GLLB-SC run on corundum-type indium sulfide, -0.75% uniaxial strain along [0001] finished: m_h* (harmonic average over directions) = 0.779 m0
r2SCAN+rVV10 run on SiBi4Se7 (space group P-3m1, #164) (remark: doubtful) finished: m_h* (harmonic average over directions) = 0.277 m0
PBEsol+D3(BJ) run on SrCuSF (space group P4/nmm, #129), -3.6% uniaxial strain along [001] (remark: doubtful) finished: m_h* (harmonic average over directions) = 0.853 m0
MVS run on La2STeH2 (space group P-3m1), +1% uniaxial strain along [1-100] finished: m_h* (harmonic average over directions) = 0.759 m0